Simulation summary

1. GaFCl2 → GaFCl + Cl (gas phase): PBE0-D3(BJ)//ωB97X-D3(BJ) (remark: not checked against measurements) bond dissociation energy at 0 K 4.05 eV
2. Hf0.5Zr0.5O2 in the orthorhombic Pbcn structure with 6.25% Ga and 6.25% Ta substitution on the cation sublattice, stress-free, one quasi-random Hf14Zr14Ga2Ta2O64 cell: r2SCAN+rVV10 volume per cation site 35.92 Å³
3. P63mc 4H-SiC with 2.08% P occupancy of the Si sublattice (1.0×10²¹ cm⁻³), periodic array of neutral dopants, site beside 4 C (quasi-cubic), at the undoped r2SCAN lattice, site symmetry 3m, no spin-orbit coupling: HSE06 on r2SCAN geometries (remark: not checked against measurements; another form is close in energy, and other methods may prefer it) Fermi level above the conduction band edge 0.327 eV
4. AlN(10-10) fully covered with Al–NH2 and N–H groups (one adsorbate per top-layer Al or N), band of the Al-N stretch of NH2 bonded to Al (mixed with the motion of the slab's own bonds; the lower in wavenumber of 2 such; 2 modes per cell) at the reacting site before the step N-H* + MoO2Cl2 → N-MoO2Cl* + HCl, 0.9 nm² cell: PBEsol (remark: not checked against measurements) infrared intensity (per cell, field normal to the surface) 0.7 km/mol
5. Al(NMe2)3 adsorbed on Si0.5Ge0.5(100)-(2×1), with one H on each dimer atom, coverage 0.82 per nm², reacted: 1 of its N on 1 Si, its Al on 1 Ge, inserted into a surface bond, and in the surface 1 Ge-Si bond opened: rev-vdW-DF2//r2SCAN+rVV10 (remark: not checked against measurements; one random arrangement of the alloy; counts from the monomer, though the vapour can be largely dimers; other products may be lower) reactive adsorption energy from the gas (negative if exothermic) -0.86 eV
6. trigonal YOF, Hf dopant on an Y site: HSE06 (remark: the carriers may be the host's own; a charge may not be stable; this method missed its lab check) lowest stable charge -1 e
7. substitutional nitrogen impurity (N_O) in amorphous Ga2O3, mean over 10 sites with 3 Ga around the defect's anion, Fermi level at the conduction band minimum, against ½N2 and ½O2: HSE06 (remark: a learned potential made the glass; not checked against measurements, and a related check on crystals missed) formation energy (charge -1) 3.18 eV
8. initially clean Al(110) after adsorption of 13.3 I atoms per nm², 0.90 nm² cell: r2SCAN+rVV10 (remark: a rebuilt layer, which a real surface needn't reach; from a provisional projection) mean I-Al ICOHP (added I bonded to 2 Al) -3.56 eV, mean I-Al bond order ICOBI (added I bonded to 2 Al) 0.61
9. amorphous In-Ga-Zn-O (In:Ga:Zn = 4:1:1), Zn atom (bonded to 4 O; 2.54 Å from the defect) at an O vacancy holding one H (charge -1; as H on metal; the missing O was bonded to 2 In, 1 Ga and 1 Zn; nearest metals Zn at 1.8 Å, In at 1.8 Å, Zn at 2.5 Å, In at 2.7 Å and In at 3.5 Å): r2SCAN (remark: not checked against measurements; a learned potential made the glass; it may ionize in a larger cell; metals trap two of the electrons, and in HSE06 such forms are almost never as stable as charge +1; without the cell's charged background, about 0.2 eV higher per unit of positive charge; with the core hole its sign may differ) initial-state Zn 1s binding-energy shift (relative to its element's mean in the defect-free film) 0.59 eV, initial-state Zn 1s binding-energy shift (relative to the same atom without the defect) 0.42 eV
10. gas-phase dissociative ionization e⁻ + AuMe(PH3) → Au(PH3) + CH3⁺ + 2 e⁻: PBE0-D3(BJ)//ωB97X-D3(BJ) (remark: not checked against measurements) thermochemical threshold energy at 0 K 13.14 eV
11. baddeleyite-type HfO2, Na dopant on a Hf site, charge -3, no free-carrier scattering, 1e20 defects/cm³, averaged over directions: PBEsol (partly with r2SCAN force constants) + T-matrix and Boltzmann transport (remark: the same calculation in r2SCAN missed its lab check on dopants that give free carriers; the defect's scattering is probably a little low; the host's anharmonic force constants fit less well than usual) lattice thermal conductivity at 300 K (with only the defect's force-constant change) 9.48 W/(m K)
12. MoOCl4(a) → MoOCl3(a) + Cl(a) on the Si-terminated (110) face of Mo3Si: rev-vdW-DF2 Mo-Cl distance in the transition state (breaking bond) 3.22 Å, magnitude of the transition state's imaginary frequency (rigid slab) 56 cm-1, net Bader charge on the adsorbate in the transition state -2.29 e, zero-point correction to the forward barrier -0.01 eV
13. Si(100)-(2×1):NH2,H (one pair per dimer, NH2 confined to one side of the dimer row), reaction NH2* + aniline → NHPh* + NH3, 1.18 nm² cell: r2SCAN+rVV10 length of the new Si-N bond in the product 1.75 Å
14. loss of one H atom from adsorbed CH3CH2CO to the Co(0001) surface, leaving CH3CHCO* and H*: optB88-vdW//rev-vdW-DF2 (remark: not checked against measurements) reaction energy (each species adsorbed separately) 0.14 eV
15. h-BN, F dopant on a N site, in the growth that favours it most, with chemical potentials relative to the elements of -4.03 eV for F and -2.81 eV for N: r2SCAN+rVV10 with HSE06 band edges (remark: an unsure finite-size correction; not checked against measurements) formation energy with Fermi level at valence band top (charge +2) 1.07 eV, formation energy with Fermi level at valence band top (charge -2) 15.27 eV
16. reaction Ru(EtCp)2* + O* → Ru(cyclo[C(CH2CH3)CCHCHCH])(EtCp)* + OH* on Ru(10-15): RPBE//rev-vdW-DF2 (remark: this method puts whole depositions too far uphill) reaction energy (each species adsorbed separately) -2.03 eV
17. displacement of one H2O from [Ni(HO2)2(H2O)4] by HO2⁻ to yield [Ni(HO2)3(H2O)3]⁻ in water, ligand, in any protonation state: peroxide: r2SCAN-D4/SMD//B3LYP-D4 with 12 explicit outer waters (remark: the same calculation in ωB97M-V/SMD missed its lab check; the method's mean absolute error on like measurements is 1.9 log units) log10 of the binding constant at 25 °C 2.7
18. one Co atom on a free-standing graphene membrane with a F-terminated nanopore made by removing one six-membered ring, with 6 rim atoms bearing one F each, where it lands, in a periodic sheet of 72 atoms: r2SCAN+rVV10 work function (on the atom's side) 3.75 eV
19. the Al vacancy on Al-terminated fluorite PtAl2(111), ideal cut, lowest-energy termination: PBEsol + transition-state theory with r2SCAN vibrations (remark: the same calculation in r2SCAN missed its lab check on pure metals' adatoms) log10 of the defect's own diffusion coefficient in cm²/s at 300 °C -9.7, log10 of the surface mass-transport diffusivity δD in cm³/s at 100 °C (stoichiometric crystal) -37.4, log10 of the surface mass-transport diffusivity δD in cm³/s at 300 °C (stoichiometric crystal) -27.5, log10 of the surface mass-transport diffusivity δD in cm³/s at 400 °C (stoichiometric crystal) -24.7
20. amorphous In-Ga-Zn oxide (In:Ga:Zn = 1:3:6), Zn atom (bonded to 4 O; 3.44 Å from the defect) at an O vacancy (charge 0; the missing O was bonded to 1 Ga and 3 Zn; nearest metals Ga at 1.6 Å, Zn at 1.6 Å, Zn at 1.9 Å, Zn at 2.5 Å and Zn at 3.3 Å): HSE06 on r2SCAN geometries (remark: such values missed their lab check; a learned potential made the glass) quadrupole coupling C_Q of ⁶⁷Zn 47.9 MHz
21. 3R-stacked bilayer WSe2 (AbA BcB), sites lettered from the bottom, anions in capitals: r2SCAN+rVV10 (remark: not checked against measurements) valence band maximum relative to the vacuum above (at Γ) -5.249 eV, share of the valence band maximum on layer 1 from the bottom 47 %, share of the valence band maximum on layer 2 from the bottom 53 %, conduction band minimum relative to the vacuum above (at K) -3.701 eV, share of the conduction band minimum on layer 1 from the bottom 100 %, share of the conduction band minimum on layer 2 from the bottom 0.00 %
22. Mo(110) surface with a 1/2 ML (2×1) oxygen overlayer in threefold sites, surface O atom (bonded to 3 Mo, and to Al of the adsorbate; 0.1 Å above the adsorbate-free surface's top heavy atom) beside intact adsorbed AlMe2(OiPr), coverage 0.89 per nm²: r2SCAN ΔSCF on r2SCAN+rVV10 geometries (remark: its lab check passed, but had no case like this; at best metastable, as a reacted form is lower) core-level O 1s binding energy (from the Fermi level, calibrated to one measured line) 530.88 eV
23. Cu (111), bare, reaction Hf(NEtMe)4 → C12H31HfN4* + H* (by C-H scission; Hf(NEtMe)4 = tetrakis(ethylmethylamido)hafnium) at a full inhibitor layer of butanethiol (bound by BuSH → C4H9S* + ½ H2; 6.1 per nm²), less one molecule per cell,, 1.48 nm² cell, gas at 10 Pa: transition-state theory on optB88-vdW//r2SCAN+rVV10 (remark: not checked against measurements; an unconfirmed saddle; with estimated vibrations) Arrhenius activation energy of the reaction from the adsorbed state (250 °C) 2.06 eV, log10 of the rate constant of the reaction from the adsorbed state in s⁻¹ (250 °C) -7.4, log10 of the reaction probability per collision (250 °C) -20.0
24. SiOCH model surface of methylated a-SiO2 (2.8 Si-CH3/nm², 1.4 OH/nm²), B2H6 adsorbed, 1.45 nm² cell: rev-vdW-DF2//r2SCAN+rVV10 (remark: not checked against measurements; one patch of a glass that a learned potential made; the slab may have a lower form) molecular adsorption energy (negative if bound) -0.40 eV
25. amorphous InGaZnO4 of low density (4.75 g/cm³), Ga atom (bonded to 4 O at 1.81 to 1.88 Å), defect-free, quenched sample 2: r2SCAN with semicore states (remark: such values missed their lab check; a learned potential made the glass) quadrupole coupling C_Q of ⁷¹Ga -19.2 MHz
26. α-Si3N4, Ta interstitial, with the pure elements as reservoirs: r2SCAN with HSE06 band edges (remark: a lower state may be missing; not checked against measurements) formation energy with Fermi level in mid gap 5.62 eV, most stable charge with Fermi level in mid gap 1 e
27. clean Si-Co-Si trilayer-terminated CoSi2(111), O atom (in OH; bonded to H, and to Si of the surface) of reacted EtCOOH (split into C3H5O (on Co and Si) and OH (on Si)), coverage 0.91 per nm²: r2SCAN+rVV10 (remark: other products may be lower) bond length O-H 0.97 Å, bond length O-Si (to the surface) 1.66 Å, height above the adsorbate-free surface's top heavy atom 1.6 Å
28. gas-phase reaction Al(CH3CH(CH2)CH3)2(MeCp) → AlH(CH3CH(CH2)CH3)(MeCp) + CH3C(CH2)CH3: PBE0-D3(BJ) magnitude of the transition state's imaginary frequency 583 cm-1, C-H distance in the transition state (breaking bond) 1.765 Å, Al-C distance in the transition state (breaking bond) 2.137 Å, Al-H distance in the transition state (forming bond) 1.673 Å
29. aqueous [Sb(HO2)3(OH)3]⁻, octahedral, singlet, ligand bound by 3 O, protonated at O ×3; ligand, in any protonation state: peroxide: ωB97M-V/SMD//B3LYP-D4 with 12 explicit outer waters total intrinsic atomic orbital charge on the outer waters -0.17 e
30. p(2×2)-O/Ir(111) (0.25 ML, fcc hollow), O atom (in OH; bonded to H, and to 2 Ir of the surface; donating an H bond to O) of reacted H2O2 (split into 2 × OH (on Ir)), coverage 0.98 per nm²: r2SCAN on r2SCAN+rVV10 geometries (remark: other products may be lower) Bader charge of O (ground state) -0.98 e, Bader charge of O (with the core hole, counting its charge) -0.73 e, adsorbate's gain of Bader electrons with the core hole (which overstates the charge transfer) 0.70
31. substitutional N on the O site in amorphous In-Ga-O (In:Ga = 1:2), at an O site originally bonded to Ga at 1.84 Å, In at 2.11 Å, In at 2.19 Å: HSE06 (relaxed in HSE06) (remark: a learned potential made the glass; not checked against measurements, and a related check on crystals missed; one site in one model; includes a lasting rearrangement of the glass) transition level below conduction band (+1/0) 0.75 eV, transition level above valence band (+1/-1) 2.18 eV, transition level above valence band (+1/0) 2.34 eV
32. gaseous Al(N(CH3)2)2(MeCp), 10 Pa in 100 Pa of N2: unimolecular rate theory on CCSD(T)//PBE0-D3(BJ) (remark: the same calculation in ωB97M-V missed its lab check on main-group rates) log10 of an upper bound on the total one-step unimolecular decomposition rate in s⁻¹ (100 °C) -12.0, log10 of an upper bound on the total one-step unimolecular decomposition rate in s⁻¹ (200 °C) -5.9, log10 of an upper bound on the total one-step unimolecular decomposition rate in s⁻¹ (300 °C) -1.6, log10 of an upper bound on the total one-step unimolecular decomposition rate in s⁻¹ (400 °C) 0.7, temperature at which an upper bound on the total one-step unimolecular decomposition rate reaches 0.01 s⁻¹ 290 °C